HSE06+SOC gives BaGaSnH in P3m1 an intrinsic Seebeck coefficient along the a axis at 600 K of -2 μV K⁻¹, an intrinsic Seebeck coefficient along the a axis at 900 K of -62 μV K⁻¹, an intrinsic Seebeck coefficient along the c axis at 600 K of -217 μV K⁻¹ and an intrinsic Seebeck coefficient along the c axis at 900 K of -234 μV K⁻¹.
r2SCAN+SOC gives Ag₂HgSnSe₃S in Cm (remark: The undoped crystal's own electrons and holes change the coefficient by 10 μV/K or more up to 10¹⁸ per cm³ at 300 K, up to 10¹⁹ at 600 K and up to 10²⁰ at 900 K, and the second set's often at heavier doping and lower temperature too. Those values, of which some even have their sign reversed, hang on the gap, and on giving electrons and holes the same relaxation time. r2SCAN usually makes a gap too narrow. HSE06 gives these bands a gap of 0.57 eV) an intrinsic Seebeck coefficient at 300 K of -173 μV K⁻¹, an intrinsic Seebeck coefficient at 600 K of -93 μV K⁻¹ and an intrinsic Seebeck coefficient at 900 K of -69 μV K⁻¹.
r2SCAN+SOC gives RuAsP in Pmn2₁ (remark: The undoped crystal's own electrons and holes change the coefficient by 10 μV/K or more up to 10¹⁸ per cm³ at 600 K and up to 10¹⁹ at 900 K, and the second set's often at heavier doping and lower temperature too. Those values hang on the gap, and on giving electrons and holes the same relaxation time. r2SCAN usually makes a gap too narrow. HSE06 gives these bands a gap of 0.98 eV) an intrinsic Seebeck coefficient along the a axis at 300 K of 365 μV K⁻¹, an intrinsic Seebeck coefficient along the a axis at 600 K of 88 μV K⁻¹, an intrinsic Seebeck coefficient along the a axis at 900 K of -27 μV K⁻¹, a Seebeck coefficient S_b of the undoped material at 300 K of -2 μV K⁻¹, a Seebeck coefficient S_b of the undoped material at 600 K of -41 μV K⁻¹ and a Seebeck coefficient S_b of the undoped material at 900 K of -83 μV K⁻¹.
r2SCAN+SOC gives Ag₂ZnSnS₄ in I4̄2m (remark: The undoped crystal's own electrons and holes change the coefficient by 10 μV/K or more up to 10¹⁸ per cm³ at 600 K and up to 10¹⁹ at 900 K, and the second set's often at heavier doping and lower temperature too. Those values, of which some even have their sign reversed, hang on the gap, and on giving electrons and holes the same relaxation time. r2SCAN usually makes a gap too narrow. HSE06 gives these bands a gap of 1.34 eV) an intrinsic Seebeck coefficient at 600 K of -388 μV K⁻¹ and an intrinsic Seebeck coefficient at 900 K of -265 μV K⁻¹.
HSE06+SOC predicts that Ag₂ZnSnTeS₃ in Cm has an intrinsic S(600 K) along the σ_max axis of -51 μV K⁻¹, an intrinsic S(900 K) along the σ_max axis of 0 μV K⁻¹, a thermoelectric power of the undoped crystal along its second-best conducting axis at 600 K of -770 μV K⁻¹, a thermoelectric power of the undoped crystal along its second-best conducting axis at 900 K of -533 μV K⁻¹, a Seebeck coefficient S of the undoped material at 600 K along the principal axis of lowest conductivity of -649 μV K⁻¹ and a Seebeck coefficient S of the undoped material at 900 K along the principal axis of lowest conductivity of -457 μV K⁻¹.
HSE06+SOC gives In₅As₃S₃ in Pmm2 an intrinsic Seebeck coefficient at 600 K of -300 μV K⁻¹ and an intrinsic Seebeck coefficient at 900 K of -203 μV K⁻¹.
HSE06+SOC predicts that IrAsS4 in C2/m has an intrinsic S(600 K) along the σ_max axis of -390 μV K⁻¹, an intrinsic S(900 K) along the σ_max axis of -240 μV K⁻¹, a thermoelectric power of the undoped crystal along its second-best conducting axis at 600 K of -466 μV K⁻¹, a thermoelectric power of the undoped crystal along its second-best conducting axis at 900 K of -342 μV K⁻¹, a Seebeck coefficient S of the undoped material at 600 K along the principal axis of lowest conductivity of 105 μV K⁻¹ and a Seebeck coefficient S of the undoped material at 900 K along the principal axis of lowest conductivity of 45 μV K⁻¹.
HSE06+SOC predicts that YPtGe₂ in Immm has an intrinsic Seebeck coefficient along the a axis at 300 K of 7 μV K⁻¹, an intrinsic Seebeck coefficient along the a axis at 600 K of 14 μV K⁻¹, an intrinsic Seebeck coefficient along the a axis at 900 K of 19 μV K⁻¹, a Seebeck coefficient S_b of the undoped material at 300 K of 9 μV K⁻¹, a Seebeck coefficient S_b of the undoped material at 600 K of 13 μV K⁻¹ and a Seebeck coefficient S_b of the undoped material at 900 K of 13 μV K⁻¹.
r2SCAN+SOC gives Ag₂TiO₃ in C2/c (remark: The holes are so heavy that they may hop rather than move in bands, which the calculation assumes) an intrinsic Seebeck coefficient at 900 K of -746 μV K⁻¹.
r2SCAN+SOC predicts that BaMgSi in Pnma (remark: The undoped crystal's own electrons and holes change the coefficient by 10 μV/K or more up to 10¹⁸ per cm³ at 300 K, up to 10¹⁹ at 600 K and up to 10²⁰ at 900 K, and the second set's often at heavier doping and lower temperature too. Those values hang on the gap, and on giving electrons and holes the same relaxation time. r2SCAN usually makes a gap too narrow. HSE06 gives these bands a gap of 0.37 eV) has an intrinsic Seebeck coefficient along the c axis at 300 K of 321 μV K⁻¹, an intrinsic Seebeck coefficient along the c axis at 600 K of 159 μV K⁻¹ and an intrinsic Seebeck coefficient along the c axis at 900 K of 84 μV K⁻¹.
r2SCAN+SOC predicts that In₂SnS in I4̄2d (remark: The undoped crystal's own electrons and holes change the coefficient by 10 μV/K or more up to 10¹⁹ per cm³ at 300 K, up to 10²⁰ at 600 K and up to 10²⁰ at 900 K, and the second set's often at heavier doping and lower temperature too. Those values, of which some even have their sign reversed, hang on the gap, and on giving electrons and holes the same relaxation time. r2SCAN can close a real gap. HSE06 gives these bands a gap of 0.25 eV) has an intrinsic Seebeck coefficient at 300 K of -60 μV K⁻¹, an intrinsic Seebeck coefficient at 600 K of -65 μV K⁻¹ and an intrinsic Seebeck coefficient at 900 K of -68 μV K⁻¹.
HSE06+SOC predicts that CuPt₂S₄ in P2/m has an intrinsic S(600 K) along the σ_max axis of 434 μV K⁻¹, an intrinsic S(900 K) along the σ_max axis of 380 μV K⁻¹, a thermoelectric power of the undoped crystal along its second-best conducting axis at 600 K of -740 μV K⁻¹, a thermoelectric power of the undoped crystal along its second-best conducting axis at 900 K of -560 μV K⁻¹, a Seebeck coefficient S of the undoped material at 600 K along the principal axis of lowest conductivity of -655 μV K⁻¹ and a Seebeck coefficient S of the undoped material at 900 K along the principal axis of lowest conductivity of -543 μV K⁻¹.